Computed values

At the CCSD(T)//ωB97X-D3(BJ) level, the ligand redistribution Rh(CH2CHCH2)(CO)2(g) + AlH3(g) → RhH(CO)2(g) + AlH2(CH2CHCH2)(g) (remark: not checked against measurements) shows a molar reaction enthalpy ΔrH at T = 298 K of 106.0 kJ/mol.
At the r²SCAN + spin-orbit coupling + Boltzmann transport with a constant relaxation time level, hexagonal LaAuSn (P6_3mc, no. 186) (r2SCAN-optimized geometry) (remark: the same calculation in r2SCAN missed its lab check on Hall coefficients for a constant mean free path; its Fermi surface is small, so slight doping could change this greatly) shows a 295 K ordinary Hall coeff. (low field, B along a, − for electrons, + for holes) of 344 ×10⁻¹⁰ m³/C, a 295 K low-field ordinary Hall coefficient (B along c, electrons negative, holes positive) of 628 ×10⁻¹⁰ m³/C and a directional mean of the ordinary Hall coefficient for ωcτ ≪ 1 at 295 K (RH < 0 for electrons) of 439 ×10⁻¹⁰ m³/C.
At the r²SCAN + T-matrix and Boltzmann transport level, a substitutional magnesium impurity at the silicon site (Mg(Si)) in beta-Si3N4 (uncharged, 2 unpaired electrons per defect, mean over crystal directions) (remark: this method missed its lab check; leaves out scattering by the defect's spin or reorientation; this method makes the pure crystal's conductivity far too high; the force constants are rough; sensitive to a small gap between the defect's levels) shows a phononic thermal conductivity at room temperature with 1 × 10¹⁷ defects per cubic centimeter of 204 W/(m K), a kL (300 K, defect conc. 1e18 cm⁻³) of 199 W/(m K), a lattice thermal conductivity at room temperature for a defect concentration of 1 × 10¹⁹ cm⁻³ of 162 W/(m K) and a κph (T = 300 K, N_def = 1 × 10²⁰ cm⁻³) of 76.8 W/(m K).
At the r2SCAN level, a missing aluminum atom (v(Al)) in tetragonal CuAl2 (I4/mcm, no. 140) (remark: not checked against measurements) shows a migration volume along c of 3.0 Å3, an effective attempt frequency from the Vineyard formula, c direction of 2.5 THz and an unstable-mode frequency (magnitude) at the saddle point for diffusion along [001] of 3.7 THz.
At the r²SCAN+rVV10 level, SiMe3(NMe2) adsorbed on bare cubic TaN(100), distorted (intact molecule, surface coverage 0.65 nm^-2) (remark: this method missed its lab check; the thin slab distorts; the surface is metastable, as it has a lower form; at best metastable, as a reacted form is lower in r2SCAN+rVV10) shows a ΔE_ads (negative means binding) of -1.42 eV.
At the LDA on rescaled PBEsol geometries level, the (2 2 -1) surface of WSi2 (C11b structure, unreconstructed, vicinal to (110), second lowest-energy edge termination in PBEsol at midway chemical potentials, whose least coordinated atom is Si with 5 neighbours, stoichiometric) (remark: not checked against measurements) shows a work function of 4.67 eV.
At the PBEsol level, tetragonal Ti2Rh (I4/mmm, no. 139) (remark: not checked against measurements) shows a ħ²ω_p² (Drude, E ∥ a) of 18.9 eV² and a cc component of the squared intraband plasma frequency, (ħω_p,cc)² of 11.3 eV².
According to transition-state theory on optB88-vdW//r²SCAN+rVV10, the reaction OH* + aniline → NHPh* + H2O on 4H-SiC(0001) surface with one OH group bonded to each topmost Si (cell footprint 0.98 nm², gas pressure set to 10 Pa) (remark: r2SCAN+rVV10 missed its lab check on sticking probabilities; a higher saddle may lie on the way; an unconfirmed saddle; on the hexagonally stacked one of this polytype's two terraces; with estimated vibrations) has an activation energy for reaction out of the adsorbed state from the Arrhenius equation at 250 °C of 3.43 eV, a log10 of the surface reaction rate constant relative to the adsorbed state, k in s⁻¹, T = 250 °C of -20.3, a log10 of the reverse rate constant in s⁻¹ at 250 °C of -6.5 and a log10 of the fraction of impinging molecules that react at 250 °C of -31.2.